First-principles data

rutile TiO2 in P42/mnm, Al on Ti's site next to F on O's site, charge -1, spin 1/2, about C1 symmetry by PBEsol on HSE06 geometries => combined contribution of all aluminum atoms to the net spin magnetisation 0.00 electrons, combined contribution of all fluorine atoms to the net spin magnetisation 0.00 electrons, combined contribution of all oxygen atoms to the net spin magnetisation 0.02 electrons, combined contribution of all titanium atoms to the net spin magnetisation 0.98 electrons
α-aluminum(III) oxide, C-on-Al substitution next to a Zn-on-Al substitution, defect charge -1, electron spin 1/2, point symmetry ~C1 by PBEsol on HSE06 geometries => combined contribution of all aluminum atoms to the net spin magnetisation 0.06 electrons, combined contribution of all carbon atoms to the net spin magnetisation 0.62 electrons, combined contribution of all oxygen atoms to the net spin magnetisation 0.31 electrons, combined contribution of all zinc atoms to the net spin magnetisation 0.00 electrons
cubic diamond (carbon), substitutional Al next to substitutional Mg, defect charge +1, total spin 1, approximate point group C3v by HSE => combined contribution of all aluminum atoms to the net spin magnetisation 0.00 electrons, combined contribution of all carbon atoms to the net spin magnetisation 1.90 electrons, combined contribution of all magnesium atoms to the net spin magnetisation 0.10 electrons
wurtzite zinc monoxide in P63mc, Al-on-Zn substitution next to a Cu-on-Zn substitution, +1 charge state, S = 1/2, symmetry close to Cs by PBEsol on HSE06 geometries => combined contribution of all aluminum atoms to the net spin magnetisation 0.00 electrons, combined contribution of all copper atoms to the net spin magnetisation 0.58 electrons, combined contribution of all oxygen atoms to the net spin magnetisation 0.37 electrons, combined contribution of all zinc atoms to the net spin magnetisation 0.05 electrons
wurtzite aluminium nitride, B-on-Al substitution next to a Sc-on-Al substitution, +1 charge state, S = 1/2, symmetry close to Cs by r²SCAN on HSE06 geometries => combined contribution of all aluminum atoms to the net spin magnetisation 0.01 electrons, combined contribution of all boron atoms to the net spin magnetisation 0.00 electrons, combined contribution of all nitrogen atoms to the net spin magnetisation 1.00 electrons, combined contribution of all scandium atoms to the net spin magnetisation 0.00 electrons
alpha-quartz silicon(IV) oxide in P3221, Al-on-Si substitution next to a S-on-O substitution, defect charge 0, electron spin 1/2, point symmetry ~C1 by r²SCAN on HSE06 geometries => combined contribution of all aluminum atoms to the net spin magnetisation -0.01 electrons, combined contribution of all oxygen atoms to the net spin magnetisation 0.20 electrons, combined contribution of all sulfur atoms to the net spin magnetisation 0.81 electrons, combined contribution of all silicon atoms to the net spin magnetisation 0.00 electrons
ordered Hf0.5Zr0.5O2 in Pc, Al-on-Hf substitution next to a N-on-O substitution, polar orthorhombic phase, alternating Hf/Zr (001) layers, charge state +3, S = 1/2, O site coordinated by 2 Hf and 1 Zr (average distance 2.11 Å), approximately C1 symmetry by r²SCAN on HSE06 geometries => combined contribution of all aluminum atoms to the net spin magnetisation 0.01 electrons, combined contribution of all hafnium atoms to the net spin magnetisation 0.00 electrons, combined contribution of all nitrogen atoms to the net spin magnetisation 0.56 electrons, combined contribution of all oxygen atoms to the net spin magnetisation 0.40 electrons, combined contribution of all zirconium atoms to the net spin magnetisation 0.02 electrons
ZrSiO4 in I41/amd, Al on Si's site next to Al on Si's site, charge -1, spin 1/2, about Cs symmetry by r²SCAN on HSE06 geometries (remark: this charge is never the stable one) => combined contribution of all aluminum atoms to the net spin magnetisation -0.01 electrons, combined contribution of all oxygen atoms to the net spin magnetisation 1.05 electrons, combined contribution of all silicon atoms to the net spin magnetisation 0.00 electrons, combined contribution of all zirconium atoms to the net spin magnetisation -0.03 electrons
alpha-gallium mononitride, Al-on-Ga substitution next to a Mn-on-Ga substitution, defect charge +1, electron spin 3/2, point symmetry ~C1 by DD-PBE0 on HSE06 geometries => combined contribution of all aluminum atoms to the net spin magnetisation 0.01 electrons, combined contribution of all gallium atoms to the net spin magnetisation 0.10 electrons, combined contribution of all manganese atoms to the net spin magnetisation 3.00 electrons, combined contribution of all nitrogen atoms to the net spin magnetisation -0.11 electrons
monoclinic ZrO2 in P21/c, Al on Zr's site next to Si on Zr's site, charge 0, spin 1/2, about C1 symmetry by r²SCAN on HSE06 geometries (remark: a lower, rearranged state exists) => combined contribution of all aluminum atoms to the net spin magnetisation 0.00 electrons, combined contribution of all oxygen atoms to the net spin magnetisation 1.02 electrons, combined contribution of all silicon atoms to the net spin magnetisation -0.01 electrons, combined contribution of all zirconium atoms to the net spin magnetisation -0.02 electrons
4H-carborundum, Al-on-Si substitution next to a F-on-C substitution, polytype: 4H, defect charge: +1, total spin: 1/2, Si site: hexagonal, C site: quasi-cubic, approx. defect point group: Cs by HSE (remark: this charge is never the stable one) => combined contribution of all aluminum atoms to the net spin magnetisation 0.02 electrons, combined contribution of all carbon atoms to the net spin magnetisation 0.20 electrons, combined contribution of all fluorine atoms to the net spin magnetisation 0.12 electrons, combined contribution of all silicon atoms to the net spin magnetisation 0.65 electrons
α-quartz germanium(IV) oxide in P3121, Al-on-Ge substitution next to an Al-on-Ge substitution, defect charge -1, electron spin 1/2, point symmetry ~C1 by r²SCAN on HSE06 geometries => combined contribution of all aluminum atoms to the net spin magnetisation -0.02 electrons, combined contribution of all germanium atoms to the net spin magnetisation 0.00 electrons, combined contribution of all oxygen atoms to the net spin magnetisation 1.02 electrons
disilicon dinitride oxide in Cmc21, Al-on-Si substitution next to an Al-on-Si substitution, defect charge +1, electron spin 3/2, point symmetry ~C1 by PBEsol on HSE06 geometries (remark: not a gapped ground state in this method) => combined contribution of all aluminum atoms to the net spin magnetisation 0.00 electrons, combined contribution of all nitrogen atoms to the net spin magnetisation 2.62 electrons, combined contribution of all oxygen atoms to the net spin magnetisation 0.37 electrons, combined contribution of all silicon atoms to the net spin magnetisation 0.01 electrons
bixbyite In2O3 in Ia-3, Al on In's site next to N on O's site, charge 0, spin 1/2, on the In site with 6 O at a mean 2.18 Å, about C1 symmetry by HSE => combined contribution of all aluminum atoms to the net spin magnetisation -0.01 electrons, combined contribution of all indium atoms to the net spin magnetisation 0.01 electrons, combined contribution of all nitrogen atoms to the net spin magnetisation 0.83 electrons, combined contribution of all oxygen atoms to the net spin magnetisation 0.17 electrons
hafnium(IV) silicate in I41/amd, Al-on-Si substitution next to a F-on-O substitution, -1 charge state, S = 1/2, symmetry close to Cs by PBEsol on HSE06 geometries (remark: this charge is never the stable one) => combined contribution of all aluminum atoms to the net spin magnetisation 0.00 electrons, combined contribution of all fluorine atoms to the net spin magnetisation 0.03 electrons, combined contribution of all hafnium atoms to the net spin magnetisation 0.70 electrons, combined contribution of all oxygen atoms to the net spin magnetisation 0.23 electrons, combined contribution of all silicon atoms to the net spin magnetisation 0.04 electrons
monoclinic HfO2 in P21/c, Al on Hf's site next to interstitial Li, charge +1, spin 1/2, about C1 symmetry by DD-PBE0 on HSE06 geometries => combined contribution of all aluminum atoms to the net spin magnetisation -0.01 electrons, combined contribution of all hafnium atoms to the net spin magnetisation -0.02 electrons, combined contribution of all lithium atoms to the net spin magnetisation 0.00 electrons, combined contribution of all oxygen atoms to the net spin magnetisation 1.02 electrons